Compound & Symmetry & experimental value & Method & Formation energy [eV per atom] \\
\hline
indium monoiodide & Immm & InI (Cmcm): formation enthalpy -116.3 kJ/mol (298 K) & r²SCAN+rVV10 & -0.42 \\
TiTeSe & P2/m & - & r²SCAN & -1.06 \\